HfO2(101) [P42/nmc]/MoS2(0001) [P63/mmc] heterostructure by r2SCAN+rVV10 with HSE06 band edges → valence offset (film less substrate) -2.39 eV, conduction offset (film less substrate) 2.47 eV [experiment: the interface of HfO2 with MoS2: conduction band offset = 1.52 eV (HfO2's edge is the higher, monolayer MoS2)]
Mg2SiO4(100) [Pnma] covered by MgAl2O4(111) [Fd-3m] by r2SCAN+rVV10 → work of separation 3.04 J/m², shortest distance across 1.87 Å, interface dipole 0.305 eV
Pt(001) on BaO-ended BaZrO3(001) (cubic perovskite structure) by r2SCAN+rVV10 with HSE06 band edges → electron barrier 2.06 eV
Fm-3m Cu(111) on Pm-3m BaZrO3(100) by r2SCAN+rVV10 with HSE06 band edges (remark: this method failed a lab check: a barrier's change between two metals on one substrate) → electron barrier 1.46 eV, hole barrier 3.21 eV
Hf3 P1 (space group #82), (130) facet by DFT-r2SCAN → surface energy 2.1 J/m2
Al0.625Ga0.375N/In0.125Al0.625Ga0.25N on AlN(0001) by HSE06 with spin–orbit coupling → electron barrier from the first layer into the second -0.505 eV, theoretical first layer's gap 4.69 eV, theoretical second layer's gap 3.87 eV
Ir(001) deposited on LiTaO3(10−10) by r2SCAN+rVV10 (remark: this method failed a lab check: a work of adhesion's change between two substrates) → work of separation 1.48 J/m², work of adhesion (at most twice the metal's surface energy) 1.48 J/m², contact angle 126 degrees
CdS(11-20) [P63mc]/BN(0001) [P63/mmc] heterostructure by r2SCAN+rVV10 with HSE06 band edges → valence offset (film less substrate) 0.258 eV, conduction offset (film less substrate) -3.07 eV
La2O2S(01-11) [P-3m1] covered by BaTiO3(100) [P4mm], lattice match 2 by r2SCAN+rVV10 → work of separation 1.55 J/m², shortest distance across 1.94 Å, interface dipole 1.03 eV
ZrO2(101) [P42/nmc]/CaMg2As2(0001) [P-3m1] heterostructure by r2SCAN+rVV10 with HSE06 band edges → valence offset (film less substrate) -3.73 eV, conduction offset (film less substrate) 0.121 eV
film of Ga0.6Zr0.4O1.7 on 4H-SiC by r2SCAN with hybrid band edges (remark: a learned potential made the glass) → hole barrier 2.22 eV
Au(100) [Fm-3m] on a Sc2S3(001) [Fddd] substrate by r2SCAN+rVV10 with HSE06 band edges (remark: this method failed a lab check: a barrier's change between two metals on one substrate) → electron barrier 0.322 eV, hole barrier 1.61 eV